Calculated properties

compound & symmetry & case & method & remark & surface energy γ [J/m2] \\
\hline
cyclododecasulfur (sulphur) & - & (110)-oriented surface & r²SCAN+rVV10 & - & 0.13 \\
CsNdO2 & P6_3/mmc & (0001)-oriented surface & r2SCAN & may be polar & 1.56 \\
Al4BeCl2Na8O24Si7 & P-4 & (121)-oriented surface & r2SCAN & perhaps lowered by a distortion & 1.22 \\
LaRbS2 & R-3m & (10-17)-oriented surface & r2SCAN & - & 0.43 \\
Ni2Tc & Immm & (110)-oriented surface, NSP calculation & r2SCAN & - & 2.37 \\
Mn3Si2V3 & R3m & (10-14)-oriented surface & r2SCAN & - & 2.11 \\
CaSe5Zn4 & P3m1 & (11-23)-oriented surface & r2SCAN & perhaps lowered by a distortion & 0.37 \\
Hg4S3Se & P-43m & (100)-oriented surface & r²SCAN+rVV10 & - & 0.29 \\